Crystal	Space group	Case	Method	Remark	Result
free-standing (001) slab of polar orthorhombic (Pca21) ZrO2 with 6 cation layers	-	polar axis c, with 2 × (OH⁻ added on the positive face and H⁺ added on the negative face) per 27 Å² cell, faces named by its polarization as cut	r²SCAN+rVV10	not checked against measurements; the film left that phase as it relaxed, and what it became depends on the search; rough, as the bare film leaves this phase	E_ads per charge pair put on the faces of the bare film by taking up H2O (negative if favourable) -2.123 eV
gas-phase dissociative electron attachment e⁻ + P(NH2)(OtBu)2 → P(NH2)(OtBu)⁻ + OtBu	-	-	r²SCAN-D4//ωB97X-D3(BJ)	not checked against measurements	thermochemical threshold at 0 K 3.19 eV
hydroxylated α-cristobalite SiO2(101) (single silanols, 4.9 OH/nm²)	-	reaction Ta-O-H* + SiH3(NiPr2) → Ta-O-SiH3* + HNiPr2 (next cycle's ligand exchange; following O-H* + TaCl5 → O-TaCl4* + HCl and then O-TaCl4* + H2O → O-TaCl3(OH)* + HCl and then O-TaCl3(OH)* + H2O → O-TaCl2(OH)2* + HCl and then O-TaCl2(OH)2* + H2O → O-TaCl(OH)3* + HCl and then O-TaCl(OH)3* + H2O → O-Ta(OH)4* + HCl; the grafted Ta is bonded to one O and one OH of the surface), 1.63 nm² supercell	RPBE//r²SCAN+rVV10	r2SCAN+rVV10 missed its lab check on barriers; a barrierless path may exist; a higher saddle may lie on the way; the saddle covers only a later part of the step; the saddle covers only part of the step	reverse barrier from the adsorbed products 0.55 eV
chd adsorbed on Ir(111) precovered with 3.1 acac per nm²	-	1.61 nm² cell, acac: acetylacetonate, chd: 1,3-cyclohexadiene	optB88-vdW//rev-vdW-DF2	the same calculation in rev-vdW-DF2 missed its lab check on clean surfaces; the layer has a lower arrangement that the search missed; the search may have missed a lower arrangement of the layer; the clean surface's cell may differ in width; it binds differently on the clean surface	adsorption energy penalty vs. the clean surface (positive = weaker binding) 1.83 eV
Bi solute at the Σ17 (530)[001] symmetrical tilt GB in bcc Mo	-	Mo-site substitution at the site of greatest compression, GB area per solute 0.87 nm²	r²SCAN	this method missed its lab check	energy change on moving the solute from a substitutional site in bulk Mo to the segregation site -0.34 eV
GaN	-	complex formed by a native gallium interstitial and indium replacing gallium, charge +3, atom: In with 4 N at 2.09 to 2.19 Å, part of the defect	PBEsol ΔSCF on r²SCAN geometries	such values missed their lab check, which had only other elements	In 3d core-level shift with respect to In_Ga in the 0 charge state 1.24 eV
hydroxylated wurtzite ZnO(10-10), with 3.0 terminal OH, 3.0 bridging OH and 3.0 H2O per nm²	-	C atom (in C4H10AlO; bonded to H, O and 2 C) of the adsorbed product of the step O-H* + AlMe2(OiPr) → O-AlMe(OiPr)* + CH4, coverage 0.75 per nm²	r²SCAN on r²SCAN+rVV10 geometries	the product may have lower forms	net Bader charge of the carbon atom in the ground state 0.58 e; net Bader charge of the core-ionized carbon atom, core-hole charge included -0.54 e; adsorbate's uptake of Bader electrons in response to core ionisation (overstates the charge transfer) 0.11
the reaction Mo(N(CH3)2)4* → Mo(CH3NCH2)(N(CH3)2)3* + H* on Si-terminated tetragonal MoSi2(112)	-	-	rev-vdW-DF2	this method missed its lab check	TS energy vs. gas-phase reactant -1.94 eV
a-InZnO (In:Zn = 5:1)	-	O atom (bonded to 3 In and 1 Zn at 2.01 to 2.31 Å), non-defective cell, melt-quench realization 3	HSE06 on r²SCAN geometries	such values missed their lab check; a learned potential made the glass	¹⁷O quadrupolar coupling constant C_Q -1.82 MHz
N_O with added H near the a-Al2O3/a-InGa3Zn2O8 interface	-	within non-crystalline InGa3Zn2O8, 6.3 Å from interface no. 1	r²SCAN	one site in one model; a metastable level in HSE06; the glass itself may hold the carrier; the same calculation in HSE06 missed its lab check	ε(+1/0) − E_VBM, a-InGa3Zn2O8 0.91 eV
Ti_Ge-doped rutile-type GeO2 (P42/mnm) at 4.17% Ge-site occupancy (1.5×10^21 cm^-3)	-	periodically doped with neutral impurities, r2SCAN cell parameters from before doping, excluding SOC	r²SCAN	not checked against measurements	energy shift of the top of the valence band on doping, with the cores of the host atoms lined up -0.005 eV; VBM spectral weight 100 %; Ti contribution to the valence band maximum 0.1 %; ΔEC on doping (host-core aligned) 0.180 eV; Bloch spectral weight of the CB edge 72 %; atom-projected weight of Ti at the conduction band edge EC 19 %
initially bare monoclinic WO3(001), after replacing 3.7 O per nm² by 2 Br each	-	reaction O(surface) + Br2(g) → 2 Br(surface) + 1/2 O2(g), 1.08 nm² cell	rev-vdW-DF2//r²SCAN+rVV10	not checked against measurements	mean energy of reaction for building up this coverage from zero 0.78 eV
ScF3(100) at its fivefold site	-	reaction Sc* + F* + Hdmae(g) → Sc(dmae)* + HF(g) (dmae = 2-dimethylaminoethoxide) at a top Sc atom (originally bonded to 5 F), 1.62 nm² cell	r²SCAN+rVV10	not checked against measurements; includes a rearrangement of the surface	ligand uptake energy (negative = exothermic) -0.81 eV
β-Ga2O3	-	complex formed by tin replacing gallium and magnesium replacing gallium, charge +1, spin 1/2, on the Ga site with 6 O at a mean 2.00 Å and the Ga site with 6 O at a mean 2.00 Å, about C1 symmetry, nucleus: Ga with 6 O at 1.93 to 2.09 Å, 2.09 Å from the atom with the most spin	r²SCAN on HSE06 geometries	the isotropic part lacks core polarization; in a test radical the isotropic part was over 25% off the all-electron value	Fermi contact term for ⁶⁹Ga -42.3 MHz; ⁶⁹Ga anisotropic hyperfine parameter b (A∥ = a + 2b) -0.59 MHz
Ru(CO)4 adsorbed on Ru/Si-terminated CsCl-type RuSi(110) precovered with 4.1 CO per nm²	-	surface cell area 0.97 nm²	RPBE//rev-vdW-DF2	the same calculation in rev-vdW-DF2 missed its lab check on clean surfaces; it may split as it lands	adsorption energy E_ads (negative = bound) -1.14 eV; adsorption energy penalty vs. the clean surface (positive = weaker binding) 0.71 eV
the reaction AlCl3* → AlCl2* + Cl* on Al/Sc-terminated Al3Sc(111) precovered with 2.5 Me-amd per nm²	-	2.03 nm² cell, Me-amd: N,N'-dimethylacetamidinate	r²SCAN+rVV10//rev-vdW-DF2	the same calculation in rev-vdW-DF2 missed its lab check on clean surfaces' barriers; the layer rearranges into a higher form than its reference, and a lower one may exist; the saddle has no imaginary mode on a rigid slab	forward activation barrier from the adsorbed reactant 0.65 eV
activated complex through which GeH3CH2CH3 and Zn(C2H5)2 exchange ligands in the gas phase to form GeH2(CH2CH3)2 and ZnH(C2H5)	-	on the singlet potential energy surface	ωB97X-D3(BJ)	-	modulus of the imaginary frequency ω‡ 254 cm-1; length of the additional Ge-Zn bond between the two reactants 2.57 Å; Mayer bond order of the additional Ge–Zn bond between the two reactants 0.32; Hirshfeld fragment charge (first reactant) -0.04 e
antipolar orthorhombic (Pbca) HfO2 with La on 6.25% of the cation sites and compensating vacancies on 1.56% of the O sites	-	clamped to the polar phase's (001) plane at -1% biaxial strain, in its own lowest orientation, one quasi-random Hf30La2O63 cell	r²SCAN	not checked against measurements	energy relative to the polar o-phase (Pca2_1) film -13.3 meV per formula unit
Si→W substitution at the coincident-site-lattice interface of C54 TiSi2(001) and cubic 3C-SiC(111) (Si-terminated)	-	Si-site substitution at 1.3 Å from the interface plane, 0.59 nm² of interface per solute atom, supercell of 3:7 surface unit cells, rotated 10.7°, strain on SiC 1.6% and 1%, cell setting with a shortest and c longest	r²SCAN	not checked against measurements; an idealized interface, with no sites tried inside the SiC	ΔE_seg from a substitutional site in bulk TiSi2 (negative = attractive) -1.87 eV
the transition state of the gas-phase ligand exchange Nb(N(CH3)2)5 + Si2H6 → NbH(N(CH3)2)4 + CH3N(CH3)SiH2SiH3	-	singlet path	ωB97X-D3(BJ)	-	modulus of the imaginary frequency ω‡ 108 cm-1; length of the additional Nb-Si bond between the two reactants 3.06 Å; Mayer bond order of the additional Nb–Si bond between the two reactants 0.16; Hirshfeld fragment charge (first reactant) 0.18 e
PtAl2	Fm-3m	-	PBEsol on rescaled r²SCAN geometries	not checked against measurements	area-normalised bulk conductance in the ballistic limit ([110] direction, 300 K) 0.890 ×10¹⁵ S/m²
single W adatom on the Cu(100) surface whose outermost layer is one-quarter Mg	-	-	RPBE	not checked against measurements; the adatom is metastable, as it's lower once it enters or rearranges the surface; functionals disagree on its spin; the added element's arrangement is assumed	activation energy for adatom hopping along the easiest direction 0.687 eV; adatom–surface atom exchange barrier, Eex 0.402 eV
pristine C54 TiSi2(001)	-	W atom (in Cl3W; bonded to 3 Cl, and to 2 Si and 2 Ti of the surface) of reacted WCl6 (split into Cl3W (on Si and Ti) and 3 × Cl (on Ti)), coverage 0.64 × 10¹⁴ cm⁻²	r²SCAN+rVV10	the thin slab distorts; the surface is metastable, as it has a lower form; other products may be lower	minimum bond distance r_min(W–Cl) 2.32 Å; distance from W to its farthest bonded Cl neighbor 2.40 Å; distance from W to the nearest surface Si atom 2.35 Å; max. W-Si bond length (adsorbate-substrate) 2.45 Å; distance from W to the nearest surface Ti atom 2.96 Å; max. W-Ti bond length (adsorbate-substrate) 3.05 Å
a-InZnO (In:Zn = 1:5)	-	O atom (neighbours Zn at 1.89 Å (which has 4 O), Zn at 1.95 Å (4 O), Zn at 1.98 Å (4 O), Zn at 2.05 Å (4 O); 3.9 Å from the defect) at an O vacancy (charge +2; the missing O was bonded to 2 In and 2 Zn; nearest metals In at 2.2 Å, Zn at 2.2 Å, In at 2.4 Å, Zn at 2.5 Å and Zn at 3.2 Å), 1 eV broadening applied, energy calibrant: measured ZnO peak	r²SCAN with half a core hole	not checked against measurements; a learned potential made the glass; the structure isn't a minimum in HSE06	O K-edge XANES peak height (absolute cross section, peak 1 of 2) 1.19 Mb; O K-edge XAS peak cross-section (peak 2 of 2) 0.50 Mb